Q: What does r²SCAN give for V₅Mo₂Cr₂ in P1̄?
A: The electrons per atom (filled shells, V 3d) is 3.9, the band centre from the Fermi level (filled shells, V 3d) is -1.47 eV, the electrons per atom (filled shells, Mo 4d) is 5.4, the band centre from the Fermi level (filled shells, Mo 4d) is -2.46 eV, the electrons per atom (filled shells, Cr 3d) is 5.1 and the band centre from the Fermi level (filled shells, Cr 3d) is -1.81 eV.

Task: estimate the r²SCAN result for VCu in P21/m.
Answer: electrons per atom (filled shells, V 3d) 4.0, band centre from the Fermi level (filled shells, V 3d) -1.87 eV, electrons per atom (filled shells, Cu 3d) 9.7 and band centre from the Fermi level (filled shells, Cu 3d) -3.58 eV